Computed values

compound, space group, case, method, remark, result
amorphous InGaZnO₄ (a-InGaZnO₄), -, "O atom (bonded to 2 In, 1 Ga and 1 Zn; 3.01 Å from the defect) at an O vacancy holding one H (charge -1; as H on metal; the missing O was bonded to 3 In and 1 Ga; nearest metals In at 2.1 Å, In at 2.3 Å, Ga at 2.4 Å, In at 2.6 Å and Ga at 3.7 Å)", DFT-r2SCAN, "not checked against measurements; a learned potential made the glass; metals trap two of the electrons, and in HSE06 such forms are almost never as stable as charge +1; without the cell's charged background, about 0.2 eV higher per unit of positive charge; with the core hole its sign may differ", initial-state O 1s binding-energy shift (relative to its element's mean in the defect-free film) 0.46 eV; initial-state O 1s binding-energy shift (relative to the same atom without the defect) 0.08 eV
the aqueous cleavage of the Si-O bond of Si(OH)2F-OSiH3 (a cluster model of SiO2) by OH⁻ with N(CH3)4⁺, -, "3 further explicit waters, etchant at 1 mol/L, its parts already together, associative path", r²SCAN-D4/SMD//B3LYP-D4, this method missed its lab check; the change with temperature is unreliable, "log10 of the Eyring rate per bond in s⁻¹ (80 °C, 1 mol/L of preassociated etchant) 5.1"
GaN in the wurtzite structure, -, (0001) film at -3% biaxial strain, r²SCAN+rVV10, -, mean Born effective charge of Ga (perpendicular to c) 2.59 e; mean Born effective charge of Ga (along c) 2.76 e; mean Born effective charge of N (perpendicular to c) -2.59 e; mean Born effective charge of N (along c) -2.76 e
reactant complex for gas-phase oxidative addition of CH₃OH to RhCl(CO) to give RhH(CH₃O)Cl(CO), -, triplet, PBE0-D3(BJ)//ωB97X-D3(BJ), not checked against measurements, enthalpy at 298 K relative to the separated reactants -62.4 kJ/mol
"dissociative electron ionisation of an isolated SnHI₃ molecule giving neutral SnHI₂, I⁺ and 2 outgoing electrons", -, -, ωB97M-V//ωB97X-D3(BJ), not checked against measurements, thermochemical threshold energy at 0 K 12.73 eV
"atomic H adsorbed on fluorinated α-Al2O3(1-102), with 8.2 terminal F and 8.2 bridging F per nm²", -, coverage 0.82 per nm², rev-vdW-DF2//r²SCAN+rVV10, "not checked against measurements; the surface is metastable, as it has a lower form", adsorption energy (negative if bound) -0.07 eV; adsorption energy (against half a free H2 molecule) 2.35 eV
amorphous In-Ga-Zn oxide (In:Ga:Zn = 2:1:3), -, "O atom (bonded to 2 In, 1 Ga and 1 Zn; 3.79 Å from the defect) at interstitial H (charge -1; as a hydroxyl; nearest metals Zn at 2.4 Å, Ga at 2.5 Å, In at 2.7 Å, In at 2.7 Å and In at 2.7 Å)", DFT-r2SCAN, "not checked against measurements; a learned potential made the glass; metals trap two of the electrons, and in HSE06 such forms are almost never as stable as charge +1; includes a lasting rearrangement of the glass; without the cell's charged background, about 0.2 eV higher per unit of positive charge; with the core hole its sign may differ", initial-state O 1s binding-energy shift (relative to its element's mean in the defect-free film) 0.11 eV; initial-state O 1s binding-energy shift (relative to the same atom without the defect) 0.09 eV
TiCp adsorbed on Si-terminated C54-TiSi2(111), -, -, r²SCAN+rVV10//rev-vdW-DF2, the same calculation in rev-vdW-DF2 missed its lab check, "formation energy (against Ti(s), CH4(g) and H2(g)) 3.68 eV"
Li-P co-doped wurtzite GaN with 8.33% Li and 8.33% P on the cation sites, -, "stress-free, one quasi-random Ga40Li4P4N48 cell, single domain", DFT (LDA), the same calculation in r2SCAN+rVV10 missed its lab check; functionals disagree widely, "piezoelectric constant d33 2.5 pm/V; piezoelectric constant d33,f of a clamped film (along c) 1.62 pm/V"
"In-Ga-Zn oxide (amorphous, 4:1:1 metal atomic ratio)", -, "O atom (bonded to 3 In; 1.95 Å from the defect) at interstitial H (charge +1; as a hydroxyl; nearest metals In at 2.7 Å, In at 2.7 Å, In at 2.8 Å, In at 3.0 Å and In at 3.1 Å)", DFT-r2SCAN, such values missed their lab check; a learned potential made the glass; the structure isn't a minimum in HSE06; includes a lasting rearrangement of the glass, quadrupole coupling C_Q of ¹⁷O 4.30 MHz; field-gradient asymmetry η 0.65
Cl substituting for Mo at the (112)[1-10] symmetric tilt grain boundary in C11b MoSi2, -, 1.22 solute atoms per nm², DFT-r2SCAN, not checked against measurements, segregation energy from the same sort of site in bulk MoSi2 (negative if bound) (most stable site) -2.13 eV
reaction CCHCHCHCHC* → CHCHCHC* + CHC* on Ru/Si-terminated CsCl-type RuSi(110), -, -, RPBE//rev-vdW-DF2, -, activation barrier from the adsorbed reactant 1.40 eV
clean (110) surface of tungsten, -, "reaction Mo(cht)(CO)3 → Mo(cht)(CO)3* (between the inhibitors; Mo(cht)(CO)3 = tricarbonyl(cycloheptatriene)molybdenum) at a full inhibitor layer of bis(dimethylamino)dimethylsilane (bound by SiMe2(NMe2)2 → SiC4H12N* + C2H6N*; 1.3 per nm²), 1.48 nm² cell, gas at 10 Pa", transition-state theory on rev-vdW-DF2//r²SCAN+rVV10, "not checked against measurements; from a constrained structure, not a true saddle; the inhibitors move aside, over an unknown barrier; the top may be a constrained point on the way into the layer; with estimated vibrations", "log10 of the net rate per site in s⁻¹, ignoring competing reactions (150 °C) -19.2; log10 of the net rate per site in s⁻¹, ignoring competing reactions (250 °C) -16.5; log10 of the net rate per site in s⁻¹, ignoring competing reactions (350 °C) -14.6"
amorphous HfO₂ with 6.7 OH per 100 Å² of surface, -, "reaction O-H* + Hf(NMe2)4 → O-Hf(NMe2)3* + HNMe2 (Hf(NMe2)4 = tetrakis(dimethylamido)hafnium) at a full inhibitor layer of (diethylamino)trimethylsilane (bound by SiMe3(NEt2) + H* → SiC3H9* + C4H11N; 2.5 per nm²), 1.19 nm² cell", r²SCAN+rVV10, one patch of a glass that a learned potential made, reacting H-N distance at the transition state 1.52 Å; reacting Hf-O distance at the transition state 2.26 Å; reacting O-H distance at the transition state 1.09 Å; reacting Hf-N distance at the transition state 2.23 Å
chlorine-passivated Si(100)-2×1 surface with a single Cl on every dimer atom, -, "surface Si atom (bonded to 3 Si, and to C of the adsorbate; 1.8 Å below the adsorbate-free surface's top heavy atom) beside reacted 3-hexyne (turned into C6H10Cl (with Cl from the slab, on Si)), coverage 0.85 per nm²", HSE06 ΔSCF on r²SCAN+rVV10 geometries, other products may be lower, "core-level Si 2p3/2 binding energy (from the vacuum level of the adsorbate-free surface, calibrated to one measured line) 105.37 eV; core-level Si 2p3/2 binding-energy shift (relative to the substrate's own line) 0.30 eV"
Si-Si bond oxidation by H₂O₂ in water (silicon cluster model Si(OH)₃-SiH₃), -, "no further explicit waters, etchant at 1 mol/L, multistep oxidation", ωB97M-V/C-PCM//B3LYP-D4, this method missed its lab check; the change with temperature is unreliable, "log10 of the Eyring rate per bond in s⁻¹ (80 °C, 1 mol/L of etchant) -7.0"
gas-phase reaction Ta((CH3)3CN)(N(CH3)2)3 → TaH((CH3)3CN)(N(CH3)2)2 + CH3NCH2, -, -, PBE0-D3(BJ), the same calculation in ωB97M-V missed its lab check on main-group barriers; the saddle lies below the separated products, activation enthalpy at 298 K (one step) 192.9 kJ/mol; activation entropy at 298 K and 1 bar (one step) -5 J/(mol K)
"In-Ga-Zn oxide (amorphous, 3:2:1 metal atomic ratio)", -, "O atom (bonded to 3 In and 1 Ga; 2.58 Å from the defect) (the higher in coupling of 2 such) at an O vacancy holding one H (charge +1; as H on metal; the missing O was bonded to 2 In and 2 Ga; nearest metals Ga at 2.1 Å, In at 2.2 Å, In at 2.2 Å, Ga at 2.4 Å and In at 3.5 Å)", HSE06 on r²SCAN geometries, such values missed their lab check; a learned potential made the glass, quadrupole coupling C_Q of ¹⁷O 3.02 MHz
the gas-phase dissociative ionization e⁻ + FeS → Fe⁺ + S + 2 e⁻, -, -, ωB97M-V//ωB97X-D3(BJ), not checked against measurements; a ground state's spin is unsure, thermochemical threshold energy at 0 K 11.09 eV
dissociative electron attachment to gas-phase ZrH₂Cl yielding ZrH₂⁻ + Cl, -, -, PBE0-D3(BJ)//ωB97X-D3(BJ), not checked against measurements; a structure keeps a stray imaginary mode, thermochemical threshold energy at 0 K 4.64 eV
Al(iPr-amd)(C₂H₅) on the Al/Co-terminated CoAl(110) surface, -, "iPr-amd: N,N'-diisopropylacetamidinate", rev-vdW-DF2, -, longest C-N bond length within the adsorbate 1.49 Å
Pt(111) + 0.9 Br nm⁻² (terrace), -, "etch step *PtBr + *Br → PtBr2(g) (the Pt is an adatom, and takes Br from the terrace), 1.07 nm² cell", r²SCAN+rVV10, not checked against measurements; its electronic state is in doubt; the open-shell product is less sure, reaction energy (to the separated products) 3.89 eV; desorption energy of the gaseous product 3.99 eV
gaseous InMe3(NH3), -, name: amminetrimethylindium, ωB97X-D3(BJ), -, zero-point energy 3.900 eV
hydroxylated (101) surface of α-cristobalite SiO₂ with 4.9 single silanol groups nm⁻², -, "etch step (*NH)(*O)2SiF + H(g) → (*O)2SiHF + *NH• (H• breaking the Si-N back bond, from the Si side; NH in place of one of the site's O neighbours), 1.63 nm² cell", HSE06-D3(BJ)//r²SCAN+rVV10, this method missed its lab check on barriers; semilocal DFT tends to lower or remove radicals' barriers; the product is barely a minimum; the saddle may be that of another motion, reverse barrier 0.02 eV
C40 TaSi2, P6222, r2SCAN structure, DFT-HSE06, -, "product ρλ of resistivity and mean free path (constant mean free path, along a) 19.2 ×10⁻¹⁶ Ω m²; product ρλ of resistivity and mean free path (constant mean free path, along c) 20.7 ×10⁻¹⁶ Ω m²; product ρλ of resistivity and mean free path (constant mean free path, from the conductivity's mean over directions) 19.7 ×10⁻¹⁶ Ω m²"
coincidence interface of Ir(111) with O-terminated α-quartz SiO2(0001), -, "matched at 13:4 surface cells, rotated by 13.9°, SiO2 strained by -0.4% and -0.4%", RPBE, not checked against measurements; an idealized interface; the partner has distorted; the bare oxygen-rich face may have a lower form, "work of cleaving inside the Ir, leaving its interfacial layer attached 4.39 J/m²"
"bare, unpassivated (-111) surface of the monoclinic polymorph of ZrO₂", -, "C atom (bonded to O and 2 C, and to O of the surface) of intact adsorbed acetylacetone (enol), coverage 0.75 per nm²", r²SCAN+rVV10, "at best metastable, as a reacted form is lower", bond length C-O 1.47 Å; shortest bond length C-C 1.50 Å; longest bond length C-C 1.51 Å; bond length C-O (to the surface) 1.41 Å; height above the adsorbate-free surface's top heavy atom 1.4 Å
amorphous SiBCN containing 8 atomic percent hydrogen (modeled as Si₂₈B₂₄N₅₄C₈H₁₀), -, "reaction Si-N + H2O → Si-OH + H-N of one molecule with one Si-N bond, at one 1.84 Å bond picked for a low transition state, with the attacked Si bonded to 4 N, and the leaving N to 3 Si at angles of 108° and 129° to the bond", r²SCAN on r²SCAN+rVV10 geometries, "barely checked against measurements; the glass is a bond-switching model; this glass's gap and easiest reactions may be those of defects; probably about 0.2 eV too low, to judge by coupled cluster on molecules", transition-state energy (relative to the free gas and the empty glass) -0.14 eV; activation barrier (from the molecule's lowest state beside the bond) 0.57 eV
β-Si3N4, P63/m, "interstitial C, charge +1, spin 1/2, about C1 symmetry, nucleus: Si with 4 N at 1.70 to 1.74 Å, 2.42 Å from the atom with the most spin", DFT-HSE06, the isotropic part lacks core polarization, isotropic ²⁹Si hyperfine coupling a -62.7 MHz; axial ²⁹Si hyperfine coupling b (A∥ = a + 2b) -3.62 MHz
gas-phase dissociative electron attachment e⁻ + C6F5 → C6F4 (SMILES Fc1c#cc(F)c(F)c1F) + F⁻, -, parent molecule: pentafluorophenyl radical, ωB97M-V//ωB97X-D3(BJ), not checked against measurements, thermochemical threshold energy at 0 K 0.59 eV
Y₃Os, Pnma, "r2SCAN structure, axes c < a < b", LAK + Boltzmann transport with a constant mean free path, not checked against measurements, "transverse orbital magnetoresistance Δρ/ρ (averaged over three axes, with field times mean free path at 100 T nm) 4.2 %; transverse orbital magnetoresistance Δρ/ρ (averaged over three axes, with field times mean free path at 1000 T nm) 91 %; longitudinal orbital magnetoresistance Δρ/ρ (averaged over three axes, with field times mean free path at 100 T nm) 2.7 %; longitudinal orbital magnetoresistance Δρ/ρ (averaged over three axes, with field times mean free path at 1000 T nm) 44 %"
gaseous In(iPr-fmd)2, -, "name: bis(N,N'-diisopropylformamidinato)indium", ωB97M-V//ωB97X-D3(BJ), not checked against measurements, vertical ionization energy 6.32 eV; adiabatic ionization energy 4.93 eV; vertical electron affinity 0.85 eV; adiabatic electron affinity (the anion is rearranged) 1.92 eV; anion vertical detachment energy (the anion is rearranged) 3.03 eV